DFT results

With r2SCAN meta-GGA, we obtain for triclinic InGaAl2B2Sb6 (P1, No. 1) a formation energy referenced to the Cm phases of GaAlBSb3 and InAlBSb3 of 1.943 meV atom⁻¹.